DFT results

1. a 6-atom Fe cluster on β-Si3N4(10-10) with 4.5 NH2 and 4.5 NH per nm², lowest flat-lying form: r2SCAN+rVV10 (remark: the flat form isn't level) closest Fe···Fe contact within the cluster 2.27 Å, shortest adsorbate–N(surface) distance 2.11 Å, Bader charge transfer from the cluster to the support (positive when the cluster loses electrons) 0.12 e, μ_spin(cluster), Hirshfeld 19.7 μB, cluster–substrate binding energy excluding the relaxation of the detached cluster (positive = bound) 3.07 eV
2. Fe_4/GaAs(110) (clean surface), lowest flat-lying form: r2SCAN+rVV10 (remark: an atom lies within the surface; its magnetic state differs between methods; the flat form isn't level) closest Fe···Fe contact within the cluster 2.36 Å, shortest adsorbate–As(surface) distance 2.33 Å, Bader charge transfer from the cluster to the support (positive when the cluster loses electrons) 1.39 e, μ_spin(cluster), Hirshfeld 10.7 μB, cluster–substrate binding energy excluding the relaxation of the detached cluster (positive = bound) 8.36 eV
3. Fe_6/O-TiN(111) (full O layer on the next N sites), lowest flat-lying form: r2SCAN+rVV10 (remark: an idealized termination) closest Fe···Fe contact within the cluster 2.34 Å, shortest adsorbate–O(surface) distance 1.92 Å, Bader charge transfer from the cluster to the support (positive when the cluster loses electrons) 2.44 e, μ_spin(cluster), Hirshfeld 20.4 μB, cluster–substrate binding energy excluding the relaxation of the detached cluster (positive = bound) 7.62 eV